When ordered BaSi1.25Ge0.75 [R3] is calculated with HSE06, the mass density is 4.806 g/cm³, the mean nearest-neighbour distance is 2.760 Å, the a is 9.589 Å, the lattice constant c is 11.81 Å, the average distance from Si to its 3 nearest neighbors is 2.470 Å and the average distance from Ge to its 3 nearest neighbors is 2.504 Å.
When a (110)-oriented film of TiRu2Ni3Al4 (ca. 8 Å thick, outermost aluminum exchanged for silicon) is calculated with HSE06, the N(E) within ~0.2 eV of EF is 0.410 states/eV per atom.
We ran HSE06 on the Fe7Co (100) surface [I4/mmm] (7.9 Å thick film) and found that its total magnetic moment per atom is 2.80 μB/atom.
We ran PBEsol on AgCu9 [C2/m] and found that its E_form is 0.04 eV per atom.
When Mn substituting for Ni in MgScNi4 [F-43m] (1 in 16) is calculated with r2SCAN+rVV10, the N(E) within ~0.4 eV of EF is 0.720 states/eV per atom, the spin polarisation in the vicinity of the Fermi level is -10.89 %, the total spin magnetic moment of the cell is 5.037 μB and the highest spin moment of any atom is 3.409 μB.
We ran r2SCAN+SOC on W2Ga2Al7 [C2/m] and found that its cell volume per atom is 16.0 Å^3/atom.
We ran r2SCAN on NbCo3 [Fmmm] and found that its mass density is 9.225 g/cm³, its mean nearest-neighbour distance is 2.553 Å and its average distance from Co to its 12 nearest neighbors is 2.580 Å.
When the La4Ir2Rh (001) surface [C2/m] (12.6 Å thick film) is calculated with r2SCAN+D3(BJ), the surface energy is 0.88 J/m2.
When InAlBP3 [Imm2] is calculated with SevenNet-l3i5+D3(BJ) (machine-learned potential) (remark: doubtful: it relaxed to a cell whose proportions differ from the given one's by over 8%), the lowest ω_opt(Γ) (< 0 if imaginary) is 53.77 cm⁻¹.
When TaFe2Pt [I-4m2] is calculated with MACE-MPA-0 (machine-learned potential), the E_form is -0.31 eV per atom.
When the BaTlSb (10-10) surface [P63mc] (12.6 Å thick film) is calculated with HSE06, the electron affinity (EA) is 2.74 eV.
We ran r2SCAN on HfTaC2 [P3m1] and found that its a is 3.213 Å and its lattice constant c is 15.75 Å.
We ran MACE-MPA-0 (machine-learned potential) on an aluminum-on-germanium substitution (Al_Ge) (10-fold site) in ScFe6Ge4 [R-3m] (1 out of 16) (remark: not the ground state) and found that its substitution energy E_sub is -0.15 eV.
When ZrVGe [I4/mmm] is calculated with mBEEF, the calculated band gap Eg is 0.00 eV.
We ran PBEsol on CeNiAs [P-6m2] and found that its a is 4.060 Å and its lattice constant c is 3.877 Å.
When Ge substituting for O in YVO4 [I41/amd] (1 in 24) is calculated with HSE06, the a is 7.126 Å, the lattice constant c is 6.500 Å, the ⟨dNN⟩ at the dopant site is 1.937 Å and the ΔV_atom/V_atom is 3.781 %.
When a tin-on-zinc substitution (Sn_Zn) in monoclinic ZnWO4 (1 out of 4) is calculated with r2SCAN, the substitution energy E_sub is 1.99 eV.
We ran r2SCAN+rVV10 on a cadmium-on-nickel substitution (Cd_Ni) in CdI2-type NiO2 (Cd doping level: 16.7%) and found that its total spin magnetic moment of the cell is 2 μB and its highest spin moment of any atom is 0.279 μB.
We ran r2SCAN on Lu4CS3 [Cmmm] and found that its N(E) within ~0.4 eV of EF is 0.244 states/eV per atom.
We ran BEEF-vdW on an indium-on-germanium substitution (In_Ge) in Cu2ZnGeTe4 [I-42m] (1 out of 4) (remark: doubtful: it includes the strain energy of another functional's geometry) and found that its substitution energy E_sub is -0.60 eV.
We ran HSE06 on the MgZr (101) surface [P4/nmm] (8.7 Å thick film) and found that its calculated band gap Eg is 0.00 eV.
We ran HISS on the In3Ga2P2As3 (010) surface [Cm] (8.2 Å thick film) and found that its ionization energy is 5.73 eV.
We ran r2SCAN on Te substituting for As in Ga4P3As [P2221] (1 in 4) (remark: doubtful) and found that its substitution energy E_sub is 1.53 eV.
We ran PET-OMat-S (machine-learned potential) on Pb4SnSSe4 [I4/m] and found that its B0 is 46 GPa.
We ran r2SCAN on V4AlS8 [F-43m] (remark: doubtful: the cells may be in different spin or electronic states, so their differences needn't come from the stated change) and found that its N(E) within ~0.4 eV of EF is 0.653 states/eV per atom.
We ran HSE06 on a manganese-on-titanium substitution (Mn_Ti) in ZrTi2TaGe2 [P4mm] (1 out of 8) and found that its spin polarisation in the vicinity of the Fermi level is -1.83 %, its total spin magnetic moment of the cell is 0.439 μB and its highest spin moment of any atom is 3.798 μB.
When a neutral tantalum-on-lanthanum antisite (Ta_La) in LaTa3O9 [Pnma] (52-atom simulation cell) is calculated with r2SCAN+rVV10 (remark: doubtful: the moment doesn't fit the electron count, so bands are partly filled on this k-mesh), the total spin magnetic moment of the cell is 1.073 μB and the highest spin moment of any atom is 0.478 μB.
We ran PBEsol on a neutral phosphorus vacancy defect (Vac_P) in CaPt3P [Pm] (30-atom supercell, referenced to the pure elements) and found that its E_f is 2.53 eV.
When Ti4CoNi3 [Amm2] is calculated with r2SCAN, the N(E) within ~0.4 eV of EF is 0.805 states/eV per atom.
When a tellurium-on-sulfur substitution (Te_S) (2-fold site) in CuPS3 [P42/mnm] (1 out of 24) is calculated with PET-MAD-S 1.6 (machine-learned potential), the substitution energy E_sub is 0.77 eV.
When Ga2NP [P1] is calculated with r2SCAN (remark: doubtful), the directionally averaged hole effective mass (harmonic mean) is 0.435 m_e.
We ran rSCAN on a 2D sheet of Hf2SnS5Se and found that its calculated largest gap near EF is 1.137 eV and its calculated energy gap between occupied and unoccupied states is 1.137 eV.